Simulation summary

Rh4Sn4Y3 [Immm] | DFT (r2SCAN) | DOS at E_F: 0.52 per eV per atom
Br2Cl3F6Se [C2/m] | r2SCAN+rVV10 | DOS at E_F: 0.11 per eV per atom